Computed values

| Compound | Space group | Functional | Result |
|---|---|---|---|
| C11H12N4O | P-1, triclinic | r²SCAN+rVV10 | mean electron effective mass 19.00 m_e |
| RbTl2CdF5 | Immm | r2SCAN | formation energy -2.29 eV/atom |
| CaFeF6 | P-1, triclinic | r²SCAN+U | net magnetic moment 0.50 μB/atom |
| eta-MgZn2 | P63/mmc | r2SCAN | nearest neighbours (Zn–Zn) 2.52 Å; nearest neighbours (Mg–Zn) 3.01 Å |